When RbKNaCuF₆ (F4̄3m) is calculated with r2SCAN+SOC (remark: doubtful: it includes the strain energy of another functional's geometry), the mixing energy relative to K₂NaCuF₆ and Rb₂NaCuF₆ in the Fm3̄m structure is 2.023 meV per atom.